DFT results

Compound, System, Method, Remark, IP [eV]
InGaTe2, "sheet, two layers, turned 180°, Te over Ga", HSE06@PBE, doubtful, 5.15
MgI2, "sheet, two layers, parallel, I over I", HSE, -, 7.00
ZrS2, "sheet, two layers, turned 180°, S over S", r²SCAN, -, 6.70
Bi₂S₃, "two-dimensional structure, parallel bilayer, S-on-S stacking", DFT-LDA, -, 6.43
MoTe2, "sheet, two layers, turned 180°, Te over Te", MS2, -, 5.01
Bi₂SeTe₂, "two-dimensional structure, parallel-stacked bilayer, Te on top of Se", PBE+D3, -, 5.06
Ga₂SeS, "two-dimensional structure, 2L, θ = 180°, S atop Ga", r²SCAN+D3(BJ), doubtful, 5.78
InGaS₂, two-dimensional structure, r²SCAN+D3(BJ), doubtful, 6.47
InGaSSe, two-dimensional structure, r²SCAN, doubtful, 6.63
BiSbTe₃, two-dimensional structure, HSE06@PBE, doubtful, 5.30
GaSe, two-dimensional structure, DFT-LDA, -, 5.82
BiSbSe₃, "two-dimensional structure, parallel-stacked bilayer with Se directly above non-interfacial Se", HSE06+D3(BJ), doubtful, 5.56
WSTe, "two-dimensional structure, 2L, θ = 180°, S atop Te", HSE, doubtful, 3.44
Sb2Te3, "sheet, two layers, turned 180°, Te over Te", HSE, -, 4.99
SnSb2Te4, "sheet, two layers, turned 180°, Te over a deeper Te", rVV10, doubtful, 4.87
MoSeTe, "two-dimensional structure, untwisted bilayer, Se facing a hollow of the other layer", revTPSS, doubtful, 4.16
InSe, "two-dimensional structure, 180°-twisted bilayer with Se in the hollow position", rev-vdW-DF2, -, 5.83
In2TeSe, "sheet, two layers, parallel, Se over a hollow", r²SCAN, doubtful, 5.29
MoS2, "sheet, two layers, parallel, S over a hollow", DFT-LDA, doubtful, 5.42
BiSbSe2Te, sheet, PBE+D3, -, 5.54
SnS₂, "two-dimensional structure, parallel bilayer, S-on-S stacking", optB88-vdW, -, 6.99
BiSbSeTe₂, "two-dimensional structure, parallel bilayer, Te-on-Te stacking", HSE, doubtful, 5.11
NiClBr, "sheet, two layers, turned 180°, Cl over Cl", DFT-LDA, doubtful, 5.31
Sb₂SeTe₂, "two-dimensional structure, 2L, θ = 180°, Te atop Se", PBE+D3, doubtful, 5.31